formula & space group & case & functional & remark & CBM effective mass [mₑ] \\
\hline
SnCO$_4$ & I$\bar{4}$, no. 82 & - & r²SCAN & - & 0.56 \\
LiBiO$_3$ & R$\bar{3}$c, no. 167 & (0001) plane strained biaxially by -2% & GGA-PBEsol & - & 0.55 \\
PbNb2O6 & R3 & -0.5% biaxial strain in the (0001) plane & GGA-PBEsol & doubtful & 5.01 \\
ScAl$_3$O$_6$ & R3, no. 146 & (0001) plane strained biaxially by -0.5% & GGA-PBEsol & - & 2.45 \\
Cd$_5$Pb$_3$Te$_8$ & Cm, no. 8 & at the lattice parameters of Cd$_5$Hg$_3$Te$_8$ & PBE+D3(BJ) & - & 0.34 \\
CdZn4S5 & P3m1 & -2% biaxial strain in the (0001) plane & mBJ & - & 0.43 \\
Sr$_2$ZrSnO$_6$ & Amm2, no. 38 & - & LDA & - & 0.32 \\
cubic ScF$_3$ & - & - & GGA-PBEsol & doubtful & 1.55 \\
YSc$_3$GaN$_5$ & Cm, no. 8 & - & GGA-PBEsol & - & 0.27 \\
InLiZnS$_2$ & I$\bar{4}$m2, no. 119 & - & GGA-PBEsol & - & 0.29 \\
Ti$_3$GeO$_8$ & Cm, no. 8 & (100) plane strained biaxially by -3% & GFN1-xTB (tight binding) & doubtful & 2.48 \\
La2ScAl3O9 & P-3m1 & on the lattice of La2YAl3O9 & GGA-PBE & - & 0.90 \\